Q: What does hybrid DFT (HSE06) give for MnLu₂O₂Se₂ (P4̄m2)?
A: The computed minimum direct energy gap is 3.19 eV.